Calculated properties

aqueous [Hf(C2H2O3)(OH)4]²⁻, octahedral, singlet, ligand bound by 1 alcohol O and 1 carboxyl O; ligand, in any protonation state: glycolate; B3LYP-D4/C-PCM with 12 explicit outer waters; d_mean(Hf–O_alc): 2.126 Å; avg. d(Hf–O_carboxyl): 2.224 Å; average hafnium–hydroxide bond distance: 2.090 Å; number of solute–outer water hydrogen bonds with the solute as donor: 3; no. of H-bonds accepted from outer H₂O: 10